Computed values

compound & space group & case & functional & result \\
\hline
SrMg$_2$Ga$_2$N$_4$ & Cm & (10$\bar{1}$) face, top layer a half layer of Sr, then N and Ga and, on the other side, top layer a half layer of Sr, then N & DFT-r2SCAN & surface energy γ̄ (mean of top and bottom surfaces) 1.55 J/m2; mean tensile surface stress τ (in-plane average) 0.4 N/m \\
Ba$_2$ZrVO$_6$ & I4/mmm & (110) face, top layer Ba$_2$O$_2$, then ZrVO$_4$ and, on the other side, top layer ZrVO$_4$, then Ba$_2$O$_2$ & r²SCAN+U & surface energy γ̄ (mean of top and bottom surfaces) 1.12 J/m2; energy of occupied surface states above the valence band maximum 0.34 eV; mean tensile surface stress τ (in-plane average) 2.1 N/m \\
AgAlTeSe & Cc & (11$\bar{1}$) face, top layer Se, then Al and, on the other side, top layer Ag, then Se & r²SCAN+rVV10 & surface energy γ̄ (mean of top and bottom surfaces) 0.50 J/m2; mean tensile surface stress τ (in-plane average) -0.2 N/m \\
Ho$_2$In & P6$_3$/mmc & (0001) face, top layer Ho, then HoIn and, on the other side, top layer HoIn, then Ho & DFT-r2SCAN & surface energy γ̄ (mean of top and bottom surfaces) 1.18 J/m2; mean tensile surface stress τ (in-plane average) 1.1 N/m \\
Sc$_3$CS$_2$ & Immm & (011) face, top layer Sc, then C and, on the other side, top layer S, then Sc & DFT-r2SCAN & surface energy γ̄ (mean of top and bottom surfaces) 1.38 J/m2; mean tensile surface stress τ (in-plane average) 0.4 N/m \\
La$_2$Mn$_3$Cu$_9$P$_7$ & P$\bar{6}$ & (10$\bar{1}$0) face, top layer Cu, then P and, on the other side, top layer MnP, then Mn & DFT-r2SCAN & surface energy γ̄ (mean of top and bottom surfaces) 1.12 J/m2; mean tensile surface stress τ (in-plane average) 0.7 N/m \\
LuTiO$_3$ & Cc & (310) face, top layer Ti$_2$O$_3$, then 2 O and O and, on the other side, top layer Ti$_2$O$_3$, then 2 O and TiO & r²SCAN+U & surface energy γ̄ (mean of top and bottom surfaces) 0.98 J/m2; mean tensile surface stress τ (in-plane average) 0.8 N/m \\
Sc$_5$NiPd$_4$ & P4/mmm & (001) face, top layer Pd, then Sc, Pd, Sc, Pd, Sc and Ni and, on the other side, top layer Sc, then Pd, Sc and Ni & DFT-r2SCAN & surface energy γ̄ (mean of top and bottom surfaces) 1.73 J/m2; mean tensile surface stress τ (in-plane average) 0.9 N/m \\
Sr$_2$GaSi$_3$ & Pmm2 & (111) face, top layer 2 Si, then 2 Sr and, on the other side, top layer GaSi, then 2 Sr & DFT-r2SCAN & surface energy γ̄ (mean of top and bottom surfaces) 0.55 J/m2; mean tensile surface stress τ (in-plane average) 1.0 N/m \\
aluminum titanium oxide AlTiO3 & P1 & (001) surface, terminated by Ti over 3 O & r²SCAN+U & surface energy γ̄ (mean of top and bottom surfaces) 1.26 J/m2; mean tensile surface stress τ (in-plane average) -0.4 N/m \\
4H-SrMnO3 & P63/mmc & (10-11) surface, ending in O (out of SrO3) over Sr and, on the other side, ending in SrO2 (out of SrO3) over Sr & r²SCAN+U & surface energy γ̄ (mean of top and bottom surfaces) 1.22 J/m2; energy of occupied surface states above the valence band maximum 0.16 eV; bulk CBM minus lowest unoccupied surface-state energy 0.57 eV; mean tensile surface stress τ (in-plane average) 0.3 N/m \\
FePd$_3$Pt$_4$ & I4/mmm & (101) face, top layer a half layer of Pd, then Pt, Pd and Pt and, on the other side, top layer a half layer of Pd, then Pt and Fe & DFT-r2SCAN & surface energy γ̄ (mean of top and bottom surfaces) 2.12 J/m2; mean tensile surface stress τ (in-plane average) 2.4 N/m \\
PbSn$_3$Te$_4$ & Pm$\bar{3}$m & (210) face, top layer a half layer of Sn$_2$Te$_2$, then PbSnTe$_2$ & r²SCAN+rVV10 & surface energy γ̄ (mean of top and bottom surfaces) 0.40 J/m2; mean tensile surface stress τ (in-plane average) 0.0 N/m \\
Pd$_4$Se & P$\bar{4}$2$_1$c & (001) face, top layer Se, then 2 Pd and, on the other side, top layer 2 Pd, then 2 Pd & DFT-r2SCAN & surface energy γ̄ (mean of top and bottom surfaces) 1.21 J/m2; mean tensile surface stress τ (in-plane average) 1.4 N/m \\
MoSi2-type Zr$_2$Cu & - & (101) face, top layer Cu, then Zr and, on the other side, top layer Zr, then Zr & DFT-r2SCAN & surface energy γ̄ (mean of top and bottom surfaces) 2.02 J/m2; mean tensile surface stress τ (in-plane average) 1.8 N/m \\
Ni$_7$B$_3$ & P6$_3$mc & (0001) face, top layer 3 B, then 3 Ni and, on the other side, top layer 4 Ni, then 3 Ni & DFT-r2SCAN & surface energy γ̄ (mean of top and bottom surfaces) 2.48 J/m2; mean tensile surface stress τ (in-plane average) 1.3 N/m \\